Calculated properties

formula  case  method  remark  NQCC C_Q for ¹⁷O [MHz]
amorphous InGaZnO4 (cooled at 3 K/ps)  O atom (bonded to 1 In, 2 Ga and 1 Zn; 3.53 Å from the defect) at interstitial H (charge -1; as a hydroxyl; nearest metals Ga at 2.4 Å, Ga at 2.5 Å, Zn at 2.5 Å, Ga at 2.8 Å and In at 2.8 Å)  LAK on r2SCAN geometries  such values missed their lab check; a learned potential made the glass; the structure isn't a minimum in HSE06; metals trap two of the electrons, and in HSE06 such forms are almost never as stable as charge +1; includes a lasting rearrangement of the glass  -3.96